Calculated properties

Co3Fe4 (R-3m, #166); HSE06 hybrid DFT; DOS near EF (about ±0.2 eV): 0.261 states/eV per atom; spin polarization P close to the Fermi level: -18.28 %; largest local magnetic moment (spin contribution): 3.218 Bohr magnetons
U2SO3Cl4 (R3m, #160); r2SCAN+D3(BJ); mass density: 5.331 g/cm³; average nearest-neighbor distance ⟨dNN⟩: 2.260 Å; lattice parameter a: 4.959 Å; unit-cell edge length c: 30.62 Å; mean shortest distance from O to any other atom: 1.746 Å; mean shortest distance from S to any other atom: 2.261 Å
Sn2CaS5 (Pmmn, #59), two-dimensional (2D) nanosheet, thickness 1 layer; HSE06+D3(BJ); ionisation energy: 7.0 eV
Ni3Ge, (100)-oriented film, ~9 Å thick, outermost Ni replaced by Cu; HSE06 hybrid DFT; calculated electronic band gap: 0.0 eV
L12 GaFe3, point defect Pb_Ga, sublattice concentration 1/8; optB88-vdW (remark: doubtful: it includes the strain energy of another functional's geometry); ΔE_sub: 2.3 eV
AlWTa2 (P4/mmm, #123), (110) facet, 4.7 Å thick film; r2SCAN+SOC; E_surf: 2.3 J/m^2
AuPtCu7 (Imm2, #44); r2SCAN meta-GGA; mass density: 12.14 g/cm³; average nearest-neighbor distance ⟨dNN⟩: 2.537 Å; lattice parameter a: 2.714 Å; cell length b: 7.899 Å; unit-cell edge length c: 10.68 Å; mean bond length at the Pt site for 12-fold coordination: 2.640 Å
Ni2Zr3Si4 (C2/m, #12), point defect Va_Si^{0} (4-fold site), 27-atom simulation cell; r2SCAN+rVV10; DOS near EF (about ±0.4 eV): 0.455 states/eV per atom
SnZn2SiN4 (I-4, #82), point defect Va_Sn^{0}, relative to the pure elements, supercell of 40 atoms; DFT (PBEsol); defect formation energy: 7.2 eV
Zr3CoNi2Al3 (P-62m); DFT (PBEsol); atomic volume: 15 Å3/atom
Pt3TeS4Se, two-dimensional (2D) nanosheet; HSE06 hybrid DFT (remark: doubtful); ionisation energy: 6.0 eV
anatase (titanium dioxide), K substitutional on Ti, 1 in 10; ωB97X (remark: doubtful); calculated maximum gap around the Fermi energy: 3.439 eV; M_tot per cell: 2.75 Bohr magnetons; largest local magnetic moment (spin contribution): 0.735 Bohr magnetons; vs experiment: undoped TiO2 (anatase, I41/amd): band gap = 3.2 eV (bulk value)
Hf4GeC2Bi (P-6m2, #187), point defect Sb_Ge, sublattice concentration 1/4; HSE06 hybrid DFT; ΔE_sub: 0.2 eV
NbLi3O4 (I4/mmm, #139), (100) facet, 6.1 Å thick film; HISS+SOC; ionisation energy: 7.7 eV
WNiP2 (P6_3/mmc, #194), (10-10) facet, 14.4 Å thick film; HSE06 hybrid DFT; DOS near EF (about ±0.2 eV): 0.333 states/eV per atom
HfZr2Zn3 (P4/mmm), (110) surface, 4.6 Å film; r2SCAN meta-GGA (remark: doubtful: the cell's symmetry or starting geometry may have kept it from a lower structure); average nearest-neighbor distance ⟨dNN⟩: 2.791 Å; vertical distance between the film's topmost and bottommost nuclei: 2.956 Å; shortest interatomic contact: 2.772 Å